With r²SCAN, we obtain for Sr2AuGaN (space group P21/m) a bare Drude plasma energy of 2.83 eV, a lowest of the three principal unscreened plasma energies of 1.74 eV, an energy of the lowest plasmon mode of 10.23 eV, a solar absorptance of an opaque sample of 57 %, a luminous transmittance of a 10 nm thick film of 66 % and an energy width ΔE of the hyperbolic window of 0.64 eV.